First-principles data

When PtH in Fm-3m is calculated with PBEsol, the calculated bandgap energy is 0.0 eV. We ran HSE06@PBE on ordered MgS₀.₅Se₀.₅ in R-3m (ε_biax = -1.2% in the (11-20) plane) and found that its calculated direct gap E_g,dir is 3.808 eV.